Calculated properties

Crystal, Space group, Method, Volume [Å³ per atom]
Cs₂NaRhF₆, Fm3̄m, r2SCAN, 17